PBEsol run on Hg2PoTe in P4/mmm, +1% uniaxial strain along [110] (remark: without LO-TO splitting) finished: highest zone-center phonon frequency = 115 cm-1
PBEsol run on Sc3Sb2Te in P-3m1 (remark: without LO-TO splitting) finished: highest zone-center phonon frequency = 227 cm-1
SevenNet-l3i5 (machine-learned potential) run on HgTlN3O6 in R3 (remark: without LO-TO splitting) finished: highest zone-center phonon frequency = 1328 cm-1
r2SCAN run on MgYIr4 in F-43m (remark: without LO-TO splitting) finished: highest zone-center phonon frequency = 248 cm-1
r2SCAN run on Cs2O, 2D slab (remark: without LO-TO splitting) finished: highest zone-center phonon frequency = 324 cm-1
SevenNet-l3i5 (machine-learned potential) run on Pb2ZrSnO6 in Pm (remark: without LO-TO splitting) finished: highest zone-center phonon frequency = 660 cm-1
HSE06 run on ScZr4In in Cmmm (remark: without LO-TO splitting) finished: highest zone-center phonon frequency = 217 cm-1
PET-OMAD-S (machine-learned potential) run on Ba2PbS3 in P-3m1 (remark: without LO-TO splitting) finished: highest zone-center phonon frequency = 233 cm-1
PBEsol run on RbKNaSb in P6_3mc (remark: without LO-TO splitting) finished: highest zone-center phonon frequency = 148 cm-1
rVV10 run on C6Cl2N2S4 in P21/c, at 8 GPa (remark: without LO-TO splitting) finished: highest zone-center phonon frequency = 1548 cm-1
MACE-MPA-0 (machine-learned potential) run on Nb2AuAl3 in R-3m (remark: without LO-TO splitting) finished: highest zone-center phonon frequency = 490 cm-1
SevenNet-l3i5 (machine-learned potential) run on LaPb2 in Cmmm (remark: doubtful: it relaxed to a cell whose proportions differ from the given one's by over 8%; without LO-TO splitting) finished: highest zone-center phonon frequency = 111 cm-1